Simulation summary

triclinic NbCrPt14 (P-1, #2) was studied in DFT-PBEsol, where its average volume per atom equals 15.0 Å^3/atom. Within DFT-r2SCAN, neutral interstitial oxygen (O_i) in monoclinic BaHBr2 (P2/m, #10) (32-atom cell, from the pure elements) is found to have a formation energy of -2.73 eV. Within DFT-HSE06, tetragonal Fr5AuBr4 (100) (I4/mmm, #139) (10.3 Å film) is found to have an average nearest-neighbor distance of 3.615 Å, a slab thickness d between the centres of the outermost atoms of 7.902 Å and a min. internuclear distance of 3.601 Å. monoclinic BaSrIn4O8 (Pm, #6) was studied in DSH, where its median ħω of optical transitions equals 11.26 eV.